First-principles data

Calculations on In substituting for Ga (next to 2 As and 2 P) in Ga2Al4P3As3 (Pmm2) (1 in 4) with hybrid DFT (HSE06) yield a calculated largest gap near E$_F$ of 2.023 eV and a calculated ε(lowest unoccupied) − ε(highest occupied) of 2.023 eV.